[DFT-PBEsol] junction of two (111)-oriented face-centered cubic rhodium crystals separated by 7 atomic planes of (110)-oriented body-centered cubic molybdenum, stacking sequence from the bottom, 6:5:6 surface-cell match, coherency strain at most 3%, relative azimuthal rotation of close-packed rows between neighbours 19° then 19°, twin relationship between the leads (remark: the same calculation in r2SCAN missed its lab check; an idealized interface): work of adhesion between the molybdenum and the upper rhodium = 5.14 J/m2
[DFT-PBEsol] fcc Rh(111) / L10 TiAl(101) junction, lower crystal first, 13:6 ratio of surface cells, max. strain 1%, 16° between close-packed directions of adjacent crystals (remark: the same calculation in r2SCAN missed its lab check; an idealized interface): Wa for TiAl over Rh = 5.04 J/m2
[RPBE] the fcc Cu(001) / Al-terminated L12 Al3Sc(001) junction, listed from the bottom up, matched at 13:5 surface cells, strained by up to 0.1%, each crystal's close-packed rows turned from the last one's by 15° (remark: the same calculation in r2SCAN missed its lab check; an idealized interface): Wa for Al3Sc over Cu = 2.19 J/m2
[DFT-PBEsol] B20 CoSi(001) / 7 atomic planes of Ta-terminated rock-salt TaN(111) / B20 CoSi(001) junction, lowest layer named first, shared in-plane supercell holding 5:12:5 surface cells, peak strain 2.7%, angle between close-packed rows across the lower interface 7°, across the upper 7° (remark: the same calculation in r2SCAN missed its lab check; an idealized interface): W_adh of the upper CoSi on TaN = 4.60 J/m2
[DFT-r2SCAN] fcc Ir(111) / Si-terminated fluorite CoSi2(111) junction, lower crystal first, 13:7 ratio of surface cells, max. strain 0.7%, 5° between close-packed directions of adjacent crystals (remark: this method missed its lab check; an idealized interface): Wa for CoSi2 over Ir = 3.88 J/m2
[DFT-r2SCAN] heterostructure with two bcc Mo(110) leads separated by an hcp Ru(0001) spacer 2 atomic layers thick, lowest layer named first, shared in-plane supercell holding 14:15:14 surface cells, peak strain 1.8%, angle between close-packed rows across the lower interface 11°, across the upper 11° (remark: this method missed its lab check; an idealized interface; a layer is distorted or partly rebuilt): work of adhesion between the ruthenium and the upper molybdenum = 5.41 J/m2
[DFT-r2SCAN] the bcc Mo(110) / R-3m CaSi2(11-20) junction, listed from the bottom up, matched at 10:1 surface cells, strained by up to 1.4%, each crystal's close-packed rows turned from the last one's by 1° (remark: this method missed its lab check; an idealized interface): Wa for CaSi2 over Mo = 2.77 J/m2
[RPBE] Rh2Si-terminated MnP-type RhSi(101) / 4 atomic planes of hcp Ru(0001) / Rh2Si-terminated MnP-type RhSi(101) junction, listed from the bottom up, matched at 3:12:3 surface cells, strained by up to 2.8%, close-packed rows parallel, the two leads twinned (remark: the same calculation in r2SCAN missed its lab check; an idealized interface): Dupré work of adhesion WA between Ru and the RhSi on top of it = 3.00 J/m2
[DFT-r2SCAN] L12 Al3Sc(111) / 6 atomic planes of rock-salt TiN(001) / L12 Al3Sc(111) junction, bottom → top, 3:10:3 in-plane cells, strain ε_max = 2.3%, 0° between close-packed rows, aligned leads (remark: this method missed its lab check; an idealized interface): W_adh of the upper Al3Sc on TiN = 1.25 J/m2
[RPBE] bcc Mo(110) / 15 atomic planes of O-terminated monoclinic MoO2(010) / bcc Mo(110) junction, lowest layer named first, shared in-plane supercell holding 12:3:12 surface cells, peak strain 2.8%, angle between close-packed rows across the lower interface 12°, across the upper 12° (remark: the same calculation in r2SCAN missed its lab check; an idealized interface; a layer is distorted or partly rebuilt): work of adhesion between the MoO2 and the upper Mo = 2.05 J/m2
[DFT-r2SCAN] the hcp Ru(0001) / P63/mmc Al3Ir(11-20) junction, listed from the bottom up, matched at 17:2 surface cells, strained by up to 2.5%, each crystal's close-packed rows turned from the last one's by 9° (remark: this method missed its lab check; an idealized interface): Wa for Al3Ir over Ru = 4.09 J/m2
[DFT-PBEsol] CsCl-type NiAl(110) / C54 TiSi2(001) junction, bottom-to-top sequence, commensurate at 8:5 surface unit cells, largest strain 1.9%, close-packed rows of consecutive crystals misoriented by 24°, indexed with a < b < c (remark: the same calculation in r2SCAN missed its lab check; an idealized interface): Wad (TiSi2 on NiAl) = 2.92 J/m2
[RPBE] W-terminated WC-type WC(0001) / fcc Rh(111) junction, lower crystal first, 13:16 ratio of surface cells, max. strain 1.2%, 14° between close-packed directions of adjacent crystals (remark: the same calculation in r2SCAN missed its lab check; an idealized interface; a lower structure may exist): work of adhesion between WC (bottom) and Rh (top) = 4.54 J/m2
[rev-vdW-DF2] the hcp Ru(0001) / one sheet of graphene / CsCl-type NiAl(110) junction, listed from the bottom up, matched at 15:18:8 surface cells, strained by up to 2.6%, each crystal's close-packed rows turned from the last one's by 18° then 19°, taking the sheet's zigzag rows (remark: the same calculation in r2SCAN missed its lab check; an idealized interface; a lower structure may exist): work of adhesion (between the lower Ru and the graphene) = 0.53 J/m², work of adhesion (between the graphene and the upper NiAl) = 0.47 J/m²
[RPBE] fcc-Rh(111)/rs-TaN(111)/fcc-Rh(111) with an Ta-terminated, 3-atomic-layer TaN film, stacking sequence from the bottom, 4:3:4 surface-cell match, coherency strain at most 0.1%, relative azimuthal rotation of close-packed rows between neighbours 30° then 30°, twin relationship between the leads (remark: the same calculation in r2SCAN missed its lab check; an idealized interface): work of adhesion between the TaN and the upper Rh = 5.16 J/m2
[DFT-r2SCAN] the fcc Ir(111) / 4 atomic planes of rock-salt ZrN(001) / fcc Ir(111) junction, listed from the bottom up, matched at 5:3:5 surface cells, strained by up to 1.8%, each crystal's close-packed rows turned from the last one's by 14° then 14°, the two leads aligned (remark: this method missed its lab check; an idealized interface): work of adhesion between the ZrN and the upper Ir = 3.11 J/m2
[DFT-r2SCAN] the CsCl-type NiAl(110) / 4 atomic planes of W2N (fcc metal with ordered N in half of its octahedral holes)(001) / CsCl-type NiAl(110) junction, listed from the bottom up, matched at 3:2:3 surface cells, strained by up to 3.7%, each crystal's close-packed rows turned from the last one's by 11° then 11° (remark: this method missed its lab check; an idealized interface): W_adh of the upper NiAl on W2N = 2.81 J/m2
[DFT-r2SCAN] the coincidence interface of Ru(0001) with β-Si3N4(0001), matched at 25:3 surface cells, rotated by 30°, Si3N4 strained by 2.6% and 2.6% (remark: this method missed its lab check; an idealized interface): W_adh = 2.63 J/m2
[DFT-PBEsol] face-centred cubic Cu(111) contact with a 2-atomic-layer hexagonal close-packed Ru(0001) interlayer, listed from the bottom up, coherent, strained by up to 6.5%, close-packed rows parallel, the two leads aligned (remark: the same calculation in r2SCAN missed its lab check; an idealized interface; a layer is distorted or partly rebuilt): work of adhesion between the ruthenium and the upper copper = 3.79 J/m2
[DFT-r2SCAN] C11b-WSi2(110)/B1-TaN(111) (7 atomic planes, Ta-terminated)/C11b-WSi2(110) stack, lowest layer named first, shared in-plane supercell holding 3:7:3 surface cells, peak strain 3.4%, angle between close-packed rows across the lower interface 19°, across the upper 19° (remark: this method missed its lab check; an idealized interface; a lower structure may exist): W_adh of the upper WSi2 on TaN = 4.90 J/m2
[r2SCAN+rVV10] coincidence interface of Ru(0001) with Si-terminated 3C-SiC(111), 4:3 heterointerface supercell, azimuthal angle 30°, misfit strain of 1.4% and 1.4% accommodated in SiC (remark: the same calculation in r2SCAN missed its lab check; an idealized interface): W_adh = 4.69 J/m2
[RPBE] the fcc Cu(111) / 4 atomic planes of rock-salt TiN(001) / fcc Cu(111) junction, listed from the bottom up, matched at 5:3:5 surface cells, strained by up to 2.3%, each crystal's close-packed rows turned from the last one's by 14° then 14°, the two leads twinned (remark: the same calculation in r2SCAN missed its lab check; an idealized interface): work of adhesion between the TiN and the upper Cu = 0.74 J/m2
[DFT-PBEsol] the bcc Mo(110) / 4 atomic planes of hcp Ti(0001) / bcc Mo(110) junction, listed from the bottom up, matched at 15:14:15 surface cells, strained by up to 0.9%, close-packed rows parallel (remark: the same calculation in r2SCAN missed its lab check; an idealized interface): work of adhesion between the titanium and the upper molybdenum = 5.12 J/m2
[DFT-r2SCAN] rock-salt ZrN(001) barrier layer of 4 atomic planes between fcc Cu(111) leads, bottom → top, 15:8:15 in-plane cells, strain ε_max = 1.7%, 0° between close-packed rows, aligned leads (remark: this method missed its lab check; an idealized interface): work of adhesion between the ZrN and the upper Cu = 1.67 J/m2